{"compound": "silylated alpha-cristobalite SiO2 (101) surface, 2.4 O-SiMe3 and 2.4 OH per square nanometer", "system": "etch step (*O)Si(CH3)3 + HF(g) + NH3(g) → *OH + NH3(g) + SiF(CH3)3(g) (HF breaking the last Si-O back bond, with NH3 as the proton's relay), periodic surface cell, 1.63 nm² in area", "method": "r2SCAN+rVV10", "remark": "a proton is already shared or passed in the adsorbed state", "ΔZPE for co-adsorbing both reactant molecules prior to reaction [eV]": 0.17}